First-principles data

TiV3O4 [P-4m2] / r2SCAN meta-GGA / formation enthalpy: -2.3 eV atom⁻¹
ZnAlAsS [Cc] / r2SCAN meta-GGA / formation enthalpy: -0.8 eV atom⁻¹
CdZn3Se4 [P-43m] / r2SCAN+rVV10 / formation enthalpy: -0.8 eV atom⁻¹
CaSn2Ge(SO4)6 [R3] / r2SCANh / formation enthalpy: -1.6 eV atom⁻¹